First-principles data

1. 4H-SiC in P63mc, P on Si's site next to Ti on Si's site, 4H polytype, charge 0, spin 1/2, on the quasi-cubic site of Si and the quasi-cubic site of Si, about C1 symmetry, nucleus: Si with 4 C at 1.84 to 1.90 Å, 3.19 Å from the atom with the most spin: HSE06 (remark: the isotropic part lacks core polarization) smallest-magnitude principal value of the ²⁹Si hyperfine tensor -30.6 MHz, ²⁹Si hyperfine parameter A_2 (principal values ordered by magnitude) -31.0 MHz, largest-magnitude principal component of A(²⁹Si) -34.6 MHz
2. Si, nearest-neighbor Te_Si–Bi_Si pair, charge 0, spin 1/2, about C3v symmetry, nucleus: Si with 4 Si at 2.34 to 2.36 Å, 5.74 Å from the atom with the most spin, mean of 3 alike: HSE06 (remark: probably depends on the cell's size; the isotropic part lacks core polarization) smallest-magnitude principal value of the ²⁹Si hyperfine tensor -21.1 MHz, ²⁹Si hyperfine parameter A_2 (principal values ordered by magnitude) -21.3 MHz, largest-magnitude principal component of A(²⁹Si) -22.3 MHz